Simulation summary

According to LAK, rhombohedral KNaPbHgCl6 in #146 has an energy of mixing from K2PbHgCl6 and Na2PbHgCl6 in the R3 structure of 6.570 meV/atom.